Calculated properties

r2SCAN+rVV10 predicts that monoclinic potassium hexachlorotellurate has a magnetization M of 0.00 μB per atom.

DFT (r2SCAN) gives tetragonal Cu5S4(101) surface [I-42m, #121] an E_vac − E_F of 5.96 eV.